Br2 Cl4 Rb2 Ru1 (No. 139), (100) surface plane, 14.2 Å film
functional: hybrid DFT (HSE06)
magnetic moment: 0.2 μ_B/atom